Formula  Symmetry  Case  Theory  Remark  Result
Mg2AlBiO6 (magnesium aluminum bismuth oxide)  R3  -  DFT-LDA  -  cell volume per atom 10.6 Å³ per atom
CrV3P4 (chromium vanadium phosphide)  Pm  -  HSEsol  -  cell volume per atom 12.3 Å³ per atom
Mg3CrO6 (magnesium chromium oxide)  R3  -  MS2  doubtful  electron band mass 2.91 m0
TiMnCo4 intermetallic  F-43m  +3% biaxial strain in the (001) plane, other dimensions held  PBEsol+DMFT  -  maximum dynamically screened moment of a d shell in the paramagnetic state 3.663 μB; instantaneous d-shell moment (maximum over sites) 3.798 μB
C12H10P2Te2  P1  at 2 GPa  HSE06+D3(BJ)  -  calculated Eg (direct) 1.359 eV
Pd3Al intermetallic  Cmmm  -  HSE03  -  calculated Eg 0.00 eV
Rb2Ag2HfTe4 (rubidium silver hafnium telluride)  C2/m  -  ωB97X  -  calculated Eg 4.87 eV
HfPtS3Te  P3m1  on the lattice of HfSnS3Te  HSE06 hybrid DFT  -  calculated Eg (direct) 1.720 eV
TiCu2 intermetallic  Cmcm  +0.75% uniaxial strain along [001]  r2SCAN meta-GGA  -  DOS near EF (about ±0.2 eV) 0.521 states/eV per atom; E(ε) − E(0) 0.567 meV per atom; σ_uniaxial (tensile > 0) 1.651 GPa
CdZn5SSe5  P3m1  -1.6% uniaxial strain along [11-20]  HSE06 hybrid DFT  -  lattice parameter a 4.049 angstrom; c 19.98 angstrom; ρ 5.128 g cm⁻³; nearest-neighbor distance averaged over all atoms 2.449 angstrom; shortest center-to-vertex distance in the Se coordination polyhedron 2.465 angstrom; maximum first-shell bond length around selenium 2.653 angstrom
SbAuF6  R-3  -  GGA-PBEsol  -  cell volume per atom 16.5 Å³ per atom
K2CeAg2S4 (potassium cerium silver sulfide)  C2/m  -4.5% uniaxial strain along [001]  GGA-PBEsol  -  cell volume per atom 23.1 Å³ per atom
CoNi2Al intermetallic  P4/mmm  -  MS-B86bl  -  E_f -0.39 eV atom⁻¹
Ti2V3Mo intermetallic  R-3m  -  r2SCAN meta-GGA  -  DOS near EF (about ±0.2 eV) 1.489 states/eV per atom; G_VRH 45.21 GPa; polycrystalline Young's modulus (Hill) 124.6 GPa; elastic stiffness c11 224.0 GPa; elastic stiffness c12 140.3 GPa; elastic stiffness c13 133.2 GPa
ordered Ba0.5Sr2.5Au2Zn2As4  C2/m  -  r2SCAN meta-GGA  -  cell volume per atom 24.4 Å³ per atom
Pt2RhCo4Ni intermetallic  P4/mmm  -  vdW-DF-C09  -  net magnetization 1.13 μB/atom